Calculated properties

DFT (PBEsol) predicts that Sb substituting for Al in Al (I4/mmm) (1 in 36) has a density of electronic states g(E) within roughly 0.4 eV on either side of the Fermi level of 0.398 states/eV per atom.

DFT (PBEsol) gives a (110)-oriented MnP-type iridium monosilicide surface (Pnma) (5.6 Å film) a computed band-gap energy of 0.00 eV.

mBEEF predicts that a substitutional Ge impurity at the Sb site in ordered YAs₀.₇₅Sb₀.₂₅ (Cmmm) (1 in 4) has a density of electronic states g(E) within roughly 0.4 eV on either side of the Fermi level of 0.178 states/eV per atom.

hybrid DFT (HSE06) predicts that a thin (001)-oriented layer of Cu₈AgPt₃ (about 13 Å thick ({111} on the underlying cubic axes), with Co for the outermost Cu) has a computed band-gap energy of 0.00 eV.

SevenNet-0 (machine-learned potential) gives Ge substituting for Al (site 2 of 3) in Al2S3 (R-3) (1 in 16) a substitution energy E_sub of 2.33 eV.

r²SCAN+rVV10 gives a neutral missing Mn atom (site 2 of 3) in Mn₃Se₄Te₂ (P3m1) (36-atom cell, from the pure elements) (remark: doubtful: it includes the strain energy of another functional's geometry) a formation energy of 4.17 eV.

DFT (r2SCAN) predicts that a substitutional Pt impurity at the Pd site in PdYMg₂ (Cmcm) (1 in 6) has a lattice parameter a of 4.182 Å, a b-axis length of 10.16 Å, a lattice parameter c of 8.256 Å, an average nearest-neighbor distance at the 9-coordinate dopant site of 2.826 Å and a ΔV_atom/V_atom of -0.179 %.

DFT (LDA) gives a substitutional Si impurity at the Ge site (site 4 of 5) in Ge₅C (P3̄m1) (1 in 40) a computed electronic gap between occupied and empty levels of 0.000 eV.

DFT (PBEsol) gives a (100)-oriented Pd₃Pt₄ surface (Immm) (4.1 Å film) a density of electronic states g(E) within roughly 0.2 eV on either side of the Fermi level of 2.640 states/eV per atom.

HISS+SOC predicts that the (010) surface of Au3Sb2 (Pbam) (8.4 Å film) (remark: doubtful) has a vacuum work function of 4.81 eV.

DFT (PBEsol) predicts that Zn2OSe (I-42d) has a formation enthalpy of -0.99 eV/atom.

Stillinger-Weber (force field) predicts that Zn₆Hg₄Cd₂Te₉Se₃ (Fmm2) has a G_H of 20.08 GPa, a modulus of elasticity (Hill average) of 53.34 GPa, a highest Gamma-point phonon wavenumber of the calculated cell of 298.1 cm^-1, a CdHg₂Zn₃Se₆–CdHg₂Zn₃Te₆ mixing energy (Pmm2 endmembers as reference) of 7.780 meV per atom, a Poisson's ratio (Voigt–Reuss–Hill average) of 0.328 and a longitudinal sound velocity v_l (polycrystalline) of 3.448 km s⁻¹.

AM05 gives rhombohedral NiLaO₃ a density of electronic states g(E) within roughly 0.4 eV on either side of the Fermi level of 0.452 states/eV per atom, a spin polarisation in the vicinity of the Fermi level of -10.91 % and a maximum spin magnetic moment on a single atom of 0.177 μ_B.

HSEsol gives Sc3GaCN (P-3m1) a density of electronic states g(E) within roughly 0.4 eV on either side of the Fermi level of 0.404 states/eV per atom.

hybrid DFT (HSE06) gives Nb₂Ti₄CN₅ (C2/m) (remark: doubtful: it includes the strain energy of another functional's geometry) a formation enthalpy of -1.49 eV/atom.

HISS predicts that the (110) surface of AgAsO3 (C2/m) (4.1 Å film) (remark: doubtful: it includes the strain energy of another functional's geometry) has a surface energy σ of 0.25 J/m2.

DFT (PBEsol) predicts that ScGaSi2O7 (C2) has a m_e* of 0.63 m₀.

DFT (LDA) predicts that a neutral missing As atom (site 4 of 8) in ordered In₀.₃₇₅Ga₀.₃₇₅Al₀.₂₅As (R3m) (64-atom cell, from the pure elements) (remark: doubtful: it includes the strain energy of another functional's geometry) has a formation energy of 2.30 eV.

r²SCAN+D3(BJ) gives a substitutional Pd impurity at the In site (site 2 of 2) in rhombohedral indium monoselenide (1 in 14) a lattice parameter a of 4.039 Å, a lattice parameter c of 24.82 Å, an average nearest-neighbor distance at the 4-coordinate dopant site of 2.507 Å and a ΔV_atom/V_atom of -1.147 %.

hybrid DFT (HSE06) predicts that a (110) film of GaSnBi (about 12 Å thick, with Al for the outermost Ga) has a computed band-gap energy of 0.00 eV.

hybrid DFT (HSE06) predicts that a substitutional Pt impurity at the Pd site in PdGeS₃ (C2/m) (16.7% Pt) has a computed width of the largest electronic gap close to E_F of 2.238 eV and a computed electronic gap between occupied and empty levels of 2.238 eV.

hybrid DFT (HSE06) gives a (010)-oriented TlSrO₂Br surface (P2₁/m) (8.7 Å film) a surface energy σ of 0.35 J/m2.

HSE12s predicts that a (010)-oriented triiron boride surface (Pnma) (9.8 Å film) (remark: doubtful) has a vacuum work function of 3.69 eV.

SOGGA predicts that a neutral missing Se atom (site 3 of 4) in ordered Cd₀.₅Zn₀.₅S₀.₅Se₀.₅ (R3m) (48-atom cell, from the pure elements) (remark: doubtful: it includes the strain energy of another functional's geometry) has a formation energy of 2.18 eV.